Computed values

At the r²SCAN level, Pd on Hf's site in monoclinic HfO2 [P21/c] (net spin 1 μB at charge -1 and 0 μB at charge -2, in a metastable form at charge -2) (remark: a lower electronic state was found; such energies were too low in their lab check) shows a vertical emission energy for radiative capture of an electron by the defect in charge state -1 of 0.80 eV and a vertical excitation energy from the defect level to the CBM, initial charge state -2 of 2.74 eV.